Simulation summary

With rev-vdW-DF2//r2SCAN+rVV10, we obtain for EtSH adsorbed on hydroxylated bixbyite Y2O3(111), with 3.1 bridging OH per nm² (coverage 0.52 per nm², intact) (remark: not checked against measurements; at best metastable, as a reacted form is lower in r2SCAN+rVV10) an adsorption energy E_ads (negative = exothermic) of -0.74 eV.

With ωB97M-V//ωB97X-D3(BJ), we obtain for the gas-phase dissociation Ti(MeCp)Br3⁺ → TiBr3 + MeCp⁺ (remark: not checked against measurements; a ground state's spin is unsure) a 0 K dissociation energy of 2.14 eV.

Calculations on gaseous Hf(OEt)4 (name: tetraethoxohafnium) with ωB97M-V//ωB97X-D3(BJ) yield an E(cation, optimized) − E(cation, neutral geometry) of -0.59 eV.

Calculations on Ta₃B₂ [No. 127] ((001) top surface, current along [100], single crystal with fully diffuse surfaces) with r2SCAN + a Boltzmann size-effect model (remark: not checked against measurements; its bulk resistivity comes from a calculation that missed its lab check) yield a ρ_film (5 nm, 295 K) of 38.7 micro-ohm cm, a ρ_film (10 nm, 295 K) of 25.3 micro-ohm cm and a ρ_film (20 nm, 295 K) of 18.0 micro-ohm cm.

Calculations on the reaction O-H* + Mo(cht)(CO)3 → O-Mo(CO)3(cht·H)* (Mo(cht)(CO)3 = tricarbonyl(cycloheptatriene)molybdenum) on amorphous Al₂O₃ with 7.2 OH/nm² (1.11 nm² cell, gas at 10 Pa) with transition-state theory on r2SCAN+rVV10 (remark: this method missed its lab check on sticking probabilities; a lower path may exist; one patch of a glass that a learned potential made; the slab has a lower form; with estimated vibrations) yield a log10 A (s⁻¹), reaction from the adsorbed state, 250 °C of 12.8 and a log10 of the first-order rate constant for reaction of the adsorbed species, in s⁻¹, at 250 °C of 0.0.

Calculations on the second transition state in the aqueous cleavage of the Si-N bond of Si(NH2)2F-NHSiH3 (a cluster model of silicon nitride) by two HF (3 further explicit waters, etchant at 1 mol/L, its parts already together, associative path; at this point: H transfer) with ωB97M-V/SMD//B3LYP-D4 yield a Si-N Wiberg bond order (bond to the leaving group) of 0.82, a charge of the central Si in Knizia's intrinsic atomic orbital scheme of 1.88 e and an IAO partial charge of the leaving nitrogen atom of -1.18 e.

Calculations on the etch step (*O)SiF3 + H2(g) → *OH + SiHF3(g) (H2 breaking the last Si-O back bond; once the site has reacted with 1 HF) on (0001) face of alpha-quartz SiO₂ bearing 9.7 geminal silanols per square nanometer (1.44 nm² cell) with transition-state theory on HSE06-D3(BJ)//r2SCAN+rVV10 (remark: r2SCAN+rVV10 missed its lab check on barriers) yield a log10 of the elementary-step rate per free surface site in s⁻¹ from the gas at p = 1 Torr and T = 25 °C of -32.2, a log10 of the elementary-step rate per free surface site in s⁻¹ from the gas at p = 1 Torr and T = 250 °C of -17.1 and a log10 of the elementary-step rate per free surface site in s⁻¹ from the gas at p = 1 Torr and T = 600 °C of -9.2.

With RPBE//r2SCAN+rVV10, we obtain for the reaction GaCH3(g) → GaCH3* (adsorption of a growth species) on 2×1 reconstruction of the clean Ge(001) surface (2.56 nm² cell) (remark: not checked against measurements) an adsorption energy E_ad (more negative means stronger binding) of -1.26 eV.

Calculations on the reaction Ti(cyclo[CCHCHCHCH])* → Ti* + cyclo[CCHCHCHCH]* on Al-terminated γ-TiAl(110) with r2SCAN+rVV10//rev-vdW-DF2 (remark: this method puts whole depositions too far uphill; the energy of spin polarization is rev-vdW-DF2's; the slab's lower magnetic state isn't used) yield a reaction energy for separately adsorbed reactants and products of 1.99 eV.

Calculations on gaseous WCl4⁻ (quartet, anion of: tungsten tetrachloride) with ωB97M-V//ωB97X-D3(BJ) (remark: the doublet is spin-contaminated, so the true gap may differ much) yield an electronic energy difference E(doublet) − E(quartet) of 0.26 eV.

Calculations on the reaction Cl* + H* → HCl(g) (recombinative desorption) at the two atoms of one dimer (Si-Cl and Ge-H) on Si(001)-(2×1):Cl surface, apart from the reacting sites (2.36 nm² cell) with transition-state theory on RPBE//r2SCAN+rVV10 (remark: r2SCAN+rVV10 missed its lab check on barriers; the products lie above the transition state) yield a log10(k/s⁻¹) at 400 °C of -0.7, a log10(k/s⁻¹) at 600 °C of 2.5, a log10(k/s⁻¹) at 800 °C of 4.6 and a log10(k/s⁻¹) at 1000 °C of 6.0.

With PBEsol on r2SCAN geometries, we obtain for Ga substituting for Cu at the unstable stacking fault for 1/6[112̄] slip on (111) in copper [No. 225] (remark: not checked against measurements) a segregation energy at the site closest to the fault plane (negative = bound) of -0.058 eV.